DFT results

compound & space group & system & method & remark & E_surf [J m-2] \\
\hline
IrPdCuGa & F-43m & (110) surface, 6.3 Å film & BEEF-vdW & doubtful: it includes the strain energy of another functional's geometry & 1.54 \\
MgCd2Se2Te & #156 & (11-20) slab, 8.7 Å film & DFT (PBEsol) & - & 0.32 \\
La2Rh2Au & P4/mbm & (100) surface, 7.4 Å film & DFT (r2SCAN) & - & 1.15 \\
Ba2Ag6In & #164 & (10-11) slab, 8.2 Å film & DFT (PBEsol) & - & 0.78 \\
BeCd2SeTe2 & #119 & (100) slab, 6.4 Å film & MS0 & - & 0.33 \\
InGa2AsSb2 & #44 & (010) slab, 12.9 Å film & PET-OMat-S+D3(BJ) (machine-learned potential) & - & 0.63 \\
MnCo4Ni8 & #12 & (100) slab, 11.7 Å film & DFT (r2SCAN) & - & 2.66 \\
LaRuGe & P4/nmm & (100) surface, 17.2 Å film & r²SCAN+SOC & doubtful: it includes the strain energy of another functional's geometry & 1.19 \\
GaNbO4 & #109 & (110) slab, 4.6 Å film & SevenNet-l3i5 (machine-learned potential) & - & 0.70 \\
Nb4VMn5 & #123 & (110) slab, 6.3 Å film & PET-OMat-S (machine-learned potential) & - & 2.39 \\
K3NbO2S2 & #42 & (110) slab, 17.2 Å film & DFT (r2SCAN) & - & 0.30 \\
Ti4MnCo5 & P4/mmm & (110) surface, 8.3 Å film & SevenNet-0 (machine-learned potential) & - & 1.43 \\
V8W & #139 & (101) slab, 5.7 Å film & DFT (PBEsol) & - & 3.04 \\
RhCo & #99 & (110) slab, 3.7 Å film & hybrid DFT (HSE06) & doubtful: it includes the strain energy of another functional's geometry & 1.84 \\
PdZnF6 & #148 & (11-20) slab, 12.5 Å film & PET-OMat-S+D3(BJ) (machine-learned potential) & - & 0.83 \\
VSn2 & #140 & (101) slab, 8.3 Å film & DFT (PBEsol) & - & 1.09 \\
VCo2NiSi5 & #156 & (11-20) slab, 5.6 Å film & vdW-DF-C09 & doubtful: it includes the strain energy of another functional's geometry & 2.41 \\
Co2Pd2Ni & #160 & (11-20) slab, 6.5 Å film & PET-OMat-S (machine-learned potential) & - & 1.74 \\
YNi2Ga & #166 & (11-20) slab, 12.3 Å film & DFT (PBEsol) & - & 1.73 \\
YRh2GaSi & #129 & (100) slab, 6.1 Å film & DFT (PBEsol) & - & 1.70 \\
Zr2InN & #63 & (001) slab, 9.2 Å film & PET-OMAD-S (machine-learned potential) & - & 1.33 \\
Ca4ZrPd5 & #123 & (101) slab, 10.1 Å film & DFT (PBEsol) & - & 1.36 \\
InAl3P2Sb2 & R3m & (11-20) surface, 8.4 Å film & DFT (PBEsol) & - & 0.61 \\
Nb3Mo2Ru & #65 & (010) slab, 20.2 Å film & DFT (PBEsol) & - & 2.76 \\